First-principles data

Crystal, Symmetry, System, measured, Functional, Remark, Result
Be₂YTaSi₂(112̄0) slab, "P3̄m1, trigonal", 3.7 Å thick film, -, DFT-PBEsol, -, avg. NN distance r_NN 2.368 Å; slab thickness between the outermost nuclei 2.035 Å; shortest interatomic distance 2.227 Å
ilmenite-type LiNbO3, R-3, "neutral Nb-on-Li antisite, 40-atom cell", -, DFT-PBEsol, -, total spin magnetic moment of the cell 1.991 Bohr magnetons
BaSrHf2O6, I-42m, -, -, DFT-PBE, -, ΔE_f -3.47 eV atom⁻¹
ordered Mg₀.₅Zn₀.₅O, "P4/mmm, tetragonal", "In at the Mg position, 1 out of 8", "Mg0.5Zn0.5O (alloy): band gap = 4.5 eV (film, metastable solid solution)", optB86b-vdW, -, calculated maximum gap around the Fermi energy 1.317 eV; calculated energy gap between occupied and unoccupied states 0.000 eV
ordered Hf₀.₂₅Zr₀.₂₅Ti₀.₅O₂, "I4̄, tetragonal", "neutral vacancy on the O sublattice (site 2 of 2), 24 atoms per supercell", -, DFT-PBEsol, -, calculated maximum gap around the Fermi energy 2.337 eV; calculated energy gap between occupied and unoccupied states 0.513 eV
TaNbCN, Pmm2, "neutral H interstitial, 32-atom cell", -, rev-vdW-DF2, -, density of states within about 0.4 eV of the Fermi energy 0.455 states/eV per atom
Hf₂ZrSe₃Te₃, -, "As at the Te position (site 1 of 3) in a sheet, 11.1% As-doped", -, DFT-PBEsol, -, density of states within about 0.4 eV of the Fermi energy 0.198 states/eV per atom
Si3Ge2Sn, Imm2, -, -, DFT-PBE, doubtful: the gap is so narrow that the bands may be inverted, electron effective mass 0.13 m_e